Simulation summary

compound  symmetry  functional  result  measured
CaAu2GeSe4  I222, #23  r²SCAN+rVV10 shifted to the HSE06 gap  refractive index at 589 nm (along a) 3.15; refractive index at 589 nm (along b) 2.84; refractive index at 589 nm (along c) 3.07  -
BaBe2(AsO4)2  P-3m1, #164  r²SCAN shifted to the HSE06 gap  refractive index at 589 nm (across c) 1.65; refractive index at 589 nm (along c) 1.67  -
CaZrO3  Cmcm, #63  r²SCAN shifted to the HSE06 gap  refractive index at 589 nm (along a) 2.10; refractive index at 589 nm (along b) 2.00; refractive index at 589 nm (along c) 2.00  CaZrO3 (orthorhombic perovskite, Pnma): refractive index 2.05 (at 589 nm, least principal value), refractive index 2.06 (at 589 nm, greatest principal value)
Tb3CuSnSe7  P63, #173  r²SCAN shifted to the HSE06 gap  refractive index at 589 nm (across c) 3.23; refractive index at 589 nm (along c) 3.14  -
Li4Tm3YSe8  R-3m  r²SCAN shifted to the HSE06 gap  refractive index at 589 nm (across c) 2.67; refractive index at 589 nm (along c) 2.52  -
La6N3S4Br  Pnma, #62  r²SCAN shifted to the HSE06 gap  refractive index at 589 nm (along a) 2.58; refractive index at 589 nm (along b) 2.57; refractive index at 589 nm (along c) 2.62  -
PaPuO6  I4/m, #87  r²SCAN shifted to the HSE06 gap  refractive index at 589 nm (across c) 2.32; refractive index at 589 nm (along c) 2.29  -
K6CoSe4  P63mc, #186  r²SCAN+rVV10 shifted to the HSE06 gap  refractive index at 589 nm (across c) 2.05; refractive index at 589 nm (along c) 2.03  -
C10H17N7O2  P-1, #2  r²SCAN+rVV10 shifted to the HSE06 gap  refractive index at 589 nm (at 25° from b) 1.54; refractive index at 589 nm (at 38° from a) 1.85; refractive index at 589 nm (at 17° from c) 2.17  -
Zn2NBr  Pnma, #62  r²SCAN shifted to the HSE06 gap  refractive index at 589 nm (along a) 2.17; refractive index at 589 nm (along b) 2.21; refractive index at 589 nm (along c) 2.22  -
C12H14Br2N2Zn  C2/c, #15  r²SCAN+rVV10 shifted to the HSE06 gap  refractive index at 589 nm (at 27° from c) 1.75; refractive index at 589 nm (along b) 1.77; refractive index at 589 nm (at 48° from a) 1.92  -
CaMgSn  P21/m  r²SCAN shifted to the HSE06 gap  refractive index at 589 nm (at 31° from a) 4.86; refractive index at 589 nm (at 31° from c) 4.95; refractive index at 589 nm (along b) 5.20  -